DFT results

| Crystal | System | Theory | Remark | Result |
|---|---|---|---|---|
| standard-density a-SiO2 network prepared by the bond-switch technique | one H2O molecule, one amorphous cell, at its Si8O8 ring bottleneck, nearest atom 1.98 Å from the center in the gas-free matrix, minimum penetrant–matrix distance H–O 1.60 Å | transition-state theory on r²SCAN+rVV10 | not checked against measurements; the glass is a bond-switching model; may hold only below about 10^4 Pa; uncertain by an order of magnitude or more; a real film may be far more permeable | log10 of the permeability in mol/(m s Pa) (that cell's, dilute gas, 25 °C) -25.0 |
| a-SiOCN containing 11 at.% H (Si40O40N18C10H14 cell) | one Xe atom | transition-state theory on r²SCAN+rVV10 | not checked against measurements; the glass is a bond-switching model; may hold only below about 10^4 Pa; uncertain by an order of magnitude or more; a real film may be far more permeable | log10 of the permeability in mol/(m s Pa) (dilute gas, 25 °C, median over 5 cells) -55.5 |
| bridged organosilica glass (SiCOH) with 25% CH2 and 75% O bridges (simulated as Si32C16O48H32) | one H2O molecule, at one supercell's bottleneck, with a closest H–O contact of 1.89 Å and its centre 1.75 Å from the nearest atom of the empty host | transition-state theory on r²SCAN+rVV10 | not checked against measurements; the glass is a bond-switching model; uncertain by an order of magnitude or more; a real film may be far more permeable | log10 of the permeability in mol/(m s Pa) (that cell's, dilute gas, 200 °C) -13.7; log10 of the permeability in mol/(m s Pa) (that cell's, dilute gas, 400 °C) -14.0 |
| amorphous silicon oxycarbide with 9% C and no H (modelled as Si42C10O64) | one Ar atom, at one cell's bottleneck, in a ring of 7 Si and 7 O atoms, centred 2.26 Å from the nearest atom of the undisturbed glass, closest contact Ar to O 2.60 Å | transition-state theory on r²SCAN+rVV10 | not checked against measurements; the glass is a bond-switching model; uncertain by an order of magnitude or more; a real film may be far more permeable | log10 of the permeability in mol/(m s Pa) (that cell's, dilute gas, 200 °C) -25.4; log10 of the permeability in mol/(m s Pa) (that cell's, dilute gas, 400 °C) -22.1; log10 of the permeability in mol/(m s Pa) (that cell's, dilute gas, 900 °C) -18.7 |